r²SCAN+rVV10 gives the reaction N-H* + Al(OiPr)3 → N-Al(OiPr)2* + iPrOH (first ligand exchange) on β-Si3N4(0001) (NH2: 6.0/nm², NH: 6.0/nm²) (cell area 1.50 nm²) a H-O distance at the transition state (a bond that the reaction forms) of 1.14 Å, a Al-N distance at the transition state (a bond that the reaction forms) of 1.89 Å, a N-H distance at the transition state (a bond that the reaction breaks) of 1.44 Å, a Al-O distance at the transition state (a bond that the reaction breaks) of 1.87 Å and a lower bound on the transition state's imaginary frequency of 867 cm-1.